DFT results

Task: estimate the RPBE-D3//r²SCAN+rVV10 result for 1,4-di-tert-butyl-1,4-diazabutadiene adsorbed on hydroxylated α-Al2O3(0001), with 15.3 bridging OH per nm² (associative (non-dissociative) adsorption at 0.73 nm⁻²) (remark: not checked against measurements).
Answer: adsorption energy, defined as E(adsorbate/surface) − E(surface) − E(free adsorbate) -0.96 eV

Q: What does RPBE give for NH adsorbed on Ru(0001)-(2×2)-O with 0.25 ML O in hcp hollows (associative (non-dissociative) adsorption at 0.99 nm⁻²) (remark: not checked against measurements)?
A: The adsorption energy, defined as E(adsorbate/surface) − E(surface) − E(free adsorbate) is -4.18 eV.

Q: What does optB88-vdW//rev-vdW-DF2 give for BH₃ on (CH₃)₃CN/Mo(110) at a precoverage of 2.9 (CH₃)₃CN/nm² (supercell area of 1.75 nm²) (remark: the same calculation in rev-vdW-DF2 missed its lab check on clean surfaces)?
A: The energy of adsorption (negative = exothermic) is -2.73 eV.

Q: What does ωB97M-V//r²SCAN+rVV10 give for NH3 adsorbed on hydroxylated monoclinic HfO2(-111), with 2.3 terminal OH, 2.3 bridging OH and 2.3 H2O per nm² (coverage 0.76 per nm², intact) (remark: not checked against measurements)?
A: The adsorption energy, defined as E(adsorbate/surface) − E(surface) − E(free adsorbate) is -1.18 eV.

Q: What does r²SCAN+rVV10 give for acetone adsorbed on Si(100)-(2×1), with one Cl on each dimer atom (associative (non-dissociative) adsorption at 0.85 nm⁻²) (remark: not checked against measurements; at best metastable, as a reacted form is lower in r2SCAN+rVV10)?
A: The adsorption energy, defined as E(adsorbate/surface) − E(surface) − E(free adsorbate) is -0.26 eV.

Q: What does RPA+rSE@PBEsol//r²SCAN+rVV10 give for AlMe2Cl adsorbed on amorphous SiO2 with 4.1 F per nm² (associative (non-dissociative) adsorption at 0.69 nm⁻²) (remark: not checked against measurements; one small patch, and a learned potential made the glass; counts from the monomer, though the vapour can be largely dimers; the surface is metastable, as it has a lower form; at best metastable, as a reacted form is lower in r2SCAN+rVV10)?
A: The adsorption energy, defined as E(adsorbate/surface) − E(surface) − E(free adsorbate) is -0.62 eV.

Q: What does rev-vdW-DF2//r²SCAN+rVV10 give for PH₃/β-Si₃N₄(0001) (clean surface) (associative (non-dissociative) adsorption at 0.67 nm⁻²) (remark: not checked against measurements; the surface is metastable, as it has a lower form; at best metastable, as a reacted form is lower in r2SCAN+rVV10)?
A: The adsorption energy, defined as E(adsorbate/surface) − E(surface) − E(free adsorbate) is -1.71 eV.

Q: What does rev-vdW-DF2 give for acetone adsorbed on bare Rh(111) (coverage 1.01 per nm², intact) (remark: the same calculation in r2SCAN+rVV10 missed its lab check)?
A: The adsorption energy, defined as E(adsorbate/surface) − E(surface) − E(free adsorbate) is -0.92 eV.